Q: What does r²SCAN+rVV10 give for GdHg8P15 [P1] (anion: P)?
A: The hydrolysis energy (forming PH$_3$) is -1.25 eV per H₂O.

Q: What does r²SCAN+rVV10, against HSE06's band edges give for an interstitial H atom in AuI (gold(I) iodide) [P3$_2$21] (remark: relaxed again to a volume 11% smaller than its try's)?
A: The depth of the donor charge transition level from the CBM is 1.69 eV, the defect acceptor level above the valence band edge is 1.17 eV, the deepest defect energy level (above the VBM or below the CBM, whichever is closer) is 1.17 eV and the formation energy of H_i⁺ at the VBM relative to H$_2$ gas is 0.73 eV.

Q: What does r²SCAN+rVV10 give for CdSe2O5 [P21/c]?
A: The net magnetization is 0.00 μB/atom.

Q: What does r²SCAN give for Mg$_2$HfZr$_4$TiN$_8$ [I4/mmm]?
A: The shear modulus μ is 179 GPa and the tensile modulus is 431 GPa.

Q: What does HSE give for KLa12BiSn2O24 [R3]?
A: The calculated fundamental gap including spin–orbit effects is 1.97 eV.

Q: What does r²SCAN give for HfSn3F12 [P-1]?
A: The shear modulus μ is 13 GPa and the tensile modulus is 29 GPa.

Task: estimate the r²SCAN result for the (111) surface plane of Ni$_{12}$Ga$_4$B [Im$\bar{3}$m] (remark: on the B side of (111), O next to B, H to B and Ni).
Answer: dissociation barrier of adsorbed H$_2$O (r2SCAN) 0.32 eV and r²SCAN transition state energy for dissociative chemisorption of H$_2$O -0.2 eV

Q: What does r²SCAN give for La$_4$IrIn$_6$Ga$_6$ [Im$\bar{3}$m]?
A: The enthalpy of formation is -0.60 eV/atom.

Q: What does r²SCAN+U give for ZnFe2(AsO3)2(OH)2 [C2/m]?
A: The net magnetization is 0.00 μB/atom.

Q: What does r²SCAN+rVV10 give for LaInTe [P4/nmm] (spin polarization neglected)?
A: The enthalpy of formation is -1.24 eV/atom.

Task: estimate the r²SCAN with independent particles and G0W0's gap result for MgZnO$_2$ [I4$_1$/amd] (gap: G0W0, wavelength: 589, thickness: 500).
Answer: polarization anisotropy of the absorption onset 0.02 eV, α(589 nm) 0.00 per μm, theoretical maximum solar cell efficiency for a film 500 nm thick 0.0 %, IPA optical dielectric constant 3.38 and Abbe's number 51.3

Task: estimate the r²SCAN+U result for Ca$_3$VO$_4$ [R$\bar{3}$m].
Answer: net magnetization 0.00 μB/atom

Task: estimate the RPBE result for the (10-14) surface of CaCoO2 [R-3m].
Answer: DFT (RPBE) adsorption energy for O* 1.55 eV, RPBE E$_{ad}$(CO) -0.41 eV and RPBE adsorption energy difference ΔE_O − ΔE_CO 1.96 eV

Q: What does r²SCAN give for Cu3Sn4 [C2/m]?
A: The net magnetization is 0.00 μB/atom.

Task: estimate the HSE result for Ga$_9$As$_8$N [P1].
Answer: enthalpy of formation -0.37 eV/atom

Task: estimate the r²SCAN result for the (100) surface plane of MgBeGa [Pnma].
Answer: surface energy 1.03 J/m^2

Task: estimate the r²SCAN+rVV10 result for CrV$_5$F$_{24}$ [P$\bar{1}$].
Answer: enthalpy of formation -3.06 eV/atom

Task: estimate the r²SCAN result for the (211) surface plane of antiperovskite La$_3$AlN.
Answer: vacuum work function 2.52 eV

Task: estimate the r²SCAN result for RbHf$_3$TiN$_5$ [P2$_1$/m].
Answer: enthalpy of formation -1.66 eV/atom

Task: estimate the HSE06+D3 result for GaAlTe2 [P63mc].
Answer: calculated min. direct gap 1.72 eV, calculated fundamental gap including spin–orbit effects 0.90 eV, mass density 5.06 g/cm^3 and decomposition energy ΔE$_d$ (compound minus competing phases) 5 meV/atom

Q: What does r²SCAN give for the (0001) surface plane of LiScCo$_2$Sn$_2$ [P$\bar{3}$m1]?
A: The H$_2$ adsorption energy ΔE$_{ads}$ in the molecular state from r2SCAN is -0.10 eV.

Task: estimate the r²SCAN result for Ti3Os2SnO [Fd-3m].
Answer: enthalpy of formation -0.97 eV/atom

Task: estimate the r²SCAN+rVV10 result for Ag$_7$Hg$_4$AlSn$_3$TcTe$_8$Se$_8$ [P1].
Answer: net magnetization 0.03 μB/atom

Q: What does r²SCAN+rVV10 give for CsRu$_2$Au$_2$Ga$_4$ [I4/mmm]?
A: The net magnetization is 0.00 μB/atom.